First-principles data

Ag<sub>3</sub>AsSe<sub>4</sub> (Pmn2<sub>1</sub>) by HSE06 -> calculated least direct gap 0.96 eV
cesium superoxide (CsO<sub>2</sub>) (Immm) by HSE06+D3 -> calculated least direct gap 2.48 eV, density 3.96 g/cm³ [expt.: CsO2 (C11a, I4/mmm): density 3.77 g/cm³]